At the PBEsol level, a thin film exposing the (111) face of Fe3Pt (around 8 Å in thickness) shows a N(E) within ~0.2 eV of EF of 1.216 states/eV per atom, a spin polarization near the Fermi level of -59.18 % and a maximum local spin moment of 2.796 μB.

According to PW91, the (001) surface of BeHg2Zn in P21 (18.8 Å film) has a N(E) within ~0.2 eV of EF of 0.312 states/eV per atom.

According to r2SCAN, PtPdSi2 in Pmc21 has a N(E) within ~0.2 eV of EF of 0.226 states/eV per atom.

At the PBE level, a sheet of 6R-TaS2 in R3m (2 layers) shows a N(E) within ~0.2 eV of EF of 0.562 states/eV per atom.